DFT results

According to PBEsol on HSE06 geometries, the complex formed by N substituting for O and Ag substituting for Zn in ZnO (charge +2, spin 1, about Cs symmetry, nucleus: Zn with 3 O at 1.91 to 1.93 Å and 1 N at 2.05 Å, 2.05 Å from the atom with the most spin) (remark: rough, as it's sensitive to the k-mesh; the isotropic part lacks core polarization) has a ⁶⁷Zn Fermi contact parameter a of 3.15 MHz and a ⁶⁷Zn anisotropic hyperfine constant b (A∥ = a + 2b) of 3.21 MHz.
According to r²SCAN molecular dynamics, the C primary knock-on atom (PKA) in SiC (F$\bar{4}$3m) (bonded to 4 Si, 184-atom cell at 0 K, kicked along [-0.2 -1 -0.57], 29° from pointing at a bonded neighbour, on a line that passes 0.9 Å from the Si atom 1.6 Å ahead, one trajectory after a recoil of 35.7 eV) has a time of maximum E$_{pot}$ of 46.8 fs, a PKA displacement at the potential energy maximum of 2.59 Å, a C–C distance of closest approach in the simulation cell of 1.20 Å, a closest approach between any carbon atom and any silicon atom in the cell of 1.23 Å and a Si–Si distance of closest approach in the simulation cell of 2.04 Å.
According to PBEsol on r²SCAN geometries, Be on Ta's site in amorphous Ni50Ta50 (mean over sites) (remark: not checked against measurements; a learned potential made the glass; only 2 sites gave a value) has an energy of substitution with Be and Ta chemical potentials taken from the bulk elements of -0.01 eV.
At the rev-vdW-DF2 level, SiH$_3$I(ads) → SiH$_2$I(ads) + H(ads) on NiSi(010) (Ni/Si termination, b < a < c) (remark: it probably has a faster way to split) shows a d(Si–H) at the transition state for the bond being cleaved of 2.15 Å, a modulus of the imaginary harmonic frequency of the transition structure on a rigid slab of 431 1/cm, a net Bader charge of the adsorbate at the transition state of -0.05 e and a ΔE$_{ZPE}$‡ for the forward reaction of -0.05 eV.